RPBE on r2SCAN geometries predicts that vacancy-mediated Co diffusion in intermetallic AuAl2 (Fm-3m) (substitutional on the Al site, paired with V_Al) (remark: not checked against measurements) has an impurity–vacancy binding energy (positive if attractive) of 0.59 eV.

RPBE on r2SCAN geometries predicts that vacancy-mediated Mo diffusion in intermetallic IrAl (Pm-3m) (substitutional on the Al site, paired with V_Al) (remark: not checked against measurements) has an impurity–vacancy binding energy (positive if attractive) of 0.07 eV.

RPBE on r2SCAN geometries predicts that vacancy-mediated Na diffusion in TaB2 (tantalum boride) (P6/mmm) (substitutional on the Ta site, paired with V_Ta) (remark: not checked against measurements; a structure wasn't relaxed in its final electronic state) has an impurity–vacancy binding energy (positive if attractive) of 0.00 eV.

RPBE on r2SCAN geometries gives vacancy-mediated Re diffusion in intermetallic NiAl (Pm-3m) (substitutional on the Al site, paired with V_Al) (remark: not checked against measurements; in the lowest pair an atom of Ni has filled the Al vacancy and left its own site empty) an impurity–vacancy binding energy (positive if attractive) of 0.30 eV.